Simulation summary

We ran r2SCAN+U on AlCrO₃ (space group R-3, #148) and found that its energy above the convex hull is 12 meV/atom and its ρ is 4.62 g/cc.

When CaLaMgNbO6 (space group Cm) is calculated with r2SCAN meta-GGA (remark: signs depend on the cell's orientation), the SHG coefficient d12 is 2.67 pm/V, the SHG coefficient d33 is -2.29 pm/V, the SHG coefficient d31 is 1.98 pm/V, the SHG coefficient d32 is 1.35 pm/V, the SHG coefficient d13 is -0.38 pm/V and the SHG coefficient d11 is -0.20 pm/V.